DFT results

AuBe$_{55}$ [P$\bar{6}$] (element: Au) was studied in r²SCAN, harmonic, where its lowest zone-centre optical mode frequency calculated with r2SCAN (negative if imaginary) equals 128 cm^-1, its r2SCAN frequency of the highest-lying Γ phonon before the LO-TO correction equals 712 cm^-1, its softest cell-doubling zone-boundary phonon in r2SCAN (imaginary frequencies given as negative) equals 76 cm^-1, its frequency of the most unstable phonon mode from r2SCAN (negative, or 0 if all modes are stable) equals 0 cm^-1, its highest phonon frequency calculated with r2SCAN equals 714 cm^-1 and its mean vibrational frequency from the r²SCAN functional equals 498 cm^-1.

Lu$_2$HgS$_4$ [P$\bar{1}$] was studied in r²SCAN+rVV10, harmonic, where its lowest zone-centre optical mode frequency calculated with r2SCAN (negative if imaginary) equals 44 cm^-1, its r2SCAN frequency of the highest-lying Γ phonon before the LO-TO correction equals 374 cm^-1, its softest cell-doubling zone-boundary phonon in r2SCAN (imaginary frequencies given as negative) equals 16 cm^-1, its frequency of the most unstable phonon mode from r2SCAN (negative, or 0 if all modes are stable) equals 0 cm^-1, its highest phonon frequency calculated with r2SCAN equals 397 cm^-1 and its mean vibrational frequency from the r²SCAN functional equals 180 cm^-1.